Q: What does DFT-PBEsol give for Cr2Te3 (R-3) (remark: doubtful: it includes the strain energy of another functional's geometry)?
A: The formation energy per atom is -0.13 eV/atom.

Q: What does DFT-PBE give for LiLa2Ni2 (P4/mbm)?
A: The formation energy per atom is -0.24 eV/atom.

Q: What does DFT-r2SCAN give for ordered W0.5Mo0.5Se3 (P4mm)?
A: The formation energy per atom is 0.08 eV/atom.

Q: What does SevenNet-0 (machine-learned potential) give for W3GeSi5 (Imm2)?
A: The formation energy per atom is -0.34 eV/atom.

Task: estimate the DFT-PBEsol result for SnGeSiO6 (P2).
Answer: formation energy per atom -1.93 eV/atom

Q: What does MACE-MPA-0 (machine-learned potential) give for Ni3Pd (C2/m)?
A: The formation energy per atom is 0.03 eV/atom.

Task: estimate the PET-OMat-S (machine-learned potential) result for Ta2VP3 (P-6).
Answer: formation energy per atom -0.28 eV/atom

Q: What does DFT-r2SCAN give for NaVPO5 (C2/c) (ferromagnetic configuration)?
A: The formation energy per atom is -2.60 eV/atom.

Task: estimate the DFT-PBEsol result for ScAs (F-43m).
Answer: formation energy per atom -0.82 eV/atom
In experiments on ScAs (NaCl structure, Fm-3m), the formation enthalpy is -65.2 kcal/mol.

Task: estimate the LAK result for Pb3CdSe4 (R-3m) (remark: doubtful: it includes the strain energy of another functional's geometry).
Answer: formation energy per atom -0.62 eV/atom

Q: What does DFT-PBE give for Ga2AlNAs2 (Imm2)?
A: The formation energy per atom is -0.28 eV/atom.

Task: estimate the DFT-PBE result for MgNb3 (Fm-3m) (remark: doubtful: it includes the strain energy of another functional's geometry).
Answer: formation energy per atom 0.29 eV/atom

Q: What does DFT-PBE give for TaZrC2 (P4/mmm)?
A: The formation energy per atom is -0.80 eV/atom.

Task: estimate the DFT-PBE result for Al2GaP2As (P3m1).
Answer: formation energy per atom -0.52 eV/atom

Task: estimate the DFT-PBEsol result for ordered Ta0.4Nb0.6N (P-6m2).
Answer: formation energy per atom -1.37 eV/atom

Task: estimate the DFT-PBE result for Sn2CSe6 (C222) (remark: doubtful: it includes the strain energy of another functional's geometry).
Answer: formation energy per atom 0.28 eV/atom